First-principles data

compound, symmetry, system, method, remark, result
Ta2N, No. 162, "dissolved Si, rich limits set by the pure elements or spontaneous vacancies, ignoring other compounds", optB86b-vdW on r2SCAN geometries, not checked against measurements, "Q_int (equilibrium, Ta-rich, from the most stable site) 4.06 eV; Q_int (equilibrium, N-rich, from the most stable site) 4.85 eV"
TiSi2, Fddd, "dissolved Fe, rich limits set by the pure elements or spontaneous vacancies, ignoring other compounds", DFT-r2SCAN, not checked against measurements, "Q_int (equilibrium, Ti-rich, from the most stable site) 2.30 eV; Q_int (equilibrium, Si-rich, from the most stable site) 2.55 eV"
NiSi, No. 62, "dissolved Ge, rich limits set by the pure elements or spontaneous vacancies, ignoring other compounds", DFT-r2SCAN, not checked against measurements, "Q_int (equilibrium, Ni-rich, from the most stable site) 5.50 eV; Q_int (equilibrium, Si-rich, from the most stable site) 4.55 eV"
HfN, No. 225, "dissolved Ag, rich limits set by the pure elements or spontaneous vacancies, ignoring other compounds", RPBE on r2SCAN geometries, not checked against measurements, "Q_int (equilibrium, Hf-rich, from the most stable site) 8.49 eV; Q_int (equilibrium, N-rich, from the most stable site) 9.26 eV"
Ti2N, P42/mnm, "dissolved Sn, rich limits set by the pure elements or spontaneous vacancies, ignoring other compounds", RPBE on r2SCAN geometries, not checked against measurements, "Q_int (equilibrium, Ti-rich, from the most stable site) 2.93 eV; Q_int (equilibrium, N-rich, from the most stable site) 4.71 eV"
Ta, No. 136, dissolved Ru, PBEsol on r2SCAN geometries, the same calculation in r2SCAN missed its lab check, "activation energy for interstitial diffusion at equilibrium, referenced to the most stable site 4.36 eV"
WC, No. 187, "dissolved Cu, rich limits set by the pure elements or spontaneous vacancies, ignoring other compounds", RPBE on r2SCAN geometries, not checked against measurements, "Q_int (equilibrium, W-rich, from the most stable site) 5.56 eV; Q_int (equilibrium, C-rich, from the most stable site) 5.97 eV"
CoSi2, No. 225, "dissolved Sn, rich limits set by the pure elements or spontaneous vacancies, ignoring other compounds", optB86b-vdW on r2SCAN geometries, not checked against measurements, "Q_int (equilibrium, Co-rich, from the most stable site) 4.67 eV; Q_int (equilibrium, Si-rich, from the most stable site) 4.00 eV"